* ordered Ga0.5Al0.5P [P3m1], +1.5% uniaxial deformation along [11-20]: MS2 hole mass (harmonic mean over directions) 0.341 m_e, energy relative to the unstrained cell 1.981 meV/atom, uniaxial stress, positive in tension 2.053 GPa
* Li2TaNbO6 [R3], +2.25% biaxial (10-10) strain at constant perpendicular cell length: PBEsol (remark: doubtful) hole mass (harmonic mean over directions) 1.880 m_e
* CaAl2SnO6 [R32], at 10 GPa: PBEsol (remark: doubtful) hole mass (harmonic mean over directions) 1.890 m_e
* RbPbI2Br [P4/mmm], at 1 GPa: PBE hole mass (harmonic mean over directions) 0.131 m_e
* Sn3S4Se2 [Cm], -2.25% biaxial (001) strain at constant perpendicular cell length: PBE+D3(BJ) hole mass (harmonic mean over directions) 0.719 m_e, energy relative to the unstrained cell 11.90 meV/atom, mean in-plane stress, positive in tension -3.718 GPa
* InGa2AlO6 [R3], -0.75% uniaxial deformation along [1-100]: LDA (remark: doubtful) hole mass (harmonic mean over directions) 1.657 m_e
* ordered Hf0.75Zr0.25O2 [P-1]: revTPSS (remark: doubtful) hole mass (harmonic mean over directions) 1.229 m_e
* GaAlBN3 [P3m1], at 1.5 GPa: GLLB-SC hole mass (harmonic mean over directions) 0.800 m_e
* rock-salt LiBr [Fm-3m], at 1 GPa: TPSS (remark: doubtful) hole mass (harmonic mean over directions) 0.843 m_e
* CaGaSnH [P3m1]: r2SCAN hole mass (harmonic mean over directions) 0.100 m_e
* ScHO2 [Cmc2_1], at 4 GPa: LDA (remark: doubtful) hole mass (harmonic mean over directions) 1.051 m_e
* 27R-SiC [R3m], +2% uniaxial strain along [1-100], other dimensions held: GFN1-xTB (tight binding) hole mass (harmonic mean over directions) 0.863 m_e [experimental value: unstrained SiC (α, P63mc): hole mass 1 m_e (weighted average)]